{"formula": "Ba2PbHf3O9", "sg": "P4/mmm, No. 123", "xc": "PBEsol", "average electron effective mass [m_0]": 0.89}
{"formula": "Cd5Se2Te3", "sg": "Cm, No. 8", "xc": "PBE", "average electron effective mass [m_0]": 0.05}